Simulation summary

Task: estimate the r2SCAN + Landauer transport result for the bcc Mo(001) / 6.7 F atoms per nm² / bcc Mo(001) junction (listed from the bottom up, close-packed rows parallel) (remark: this method missed its lab check on sharp joins of pure metals; an idealized interface; a lower electronic state may exist; it has moments that may be an artifact).
Answer: areal resistance 1.19 fΩ m², mean electron reflection probability 59.6 % and Landauer conductance per unit area 0.5019 ×10¹⁵ S/m²